DFT results

We ran r2SCAN on H at the Σ11 (113)[1-10] symmetric tilt grain boundary in bcc Mo (most stable interstitial site, one solute atom per 0.99 nm²) (remark: this method missed its lab check) and found that its segregation energy from an interstitial site in bulk Mo (negative if bound) is -0.93 eV.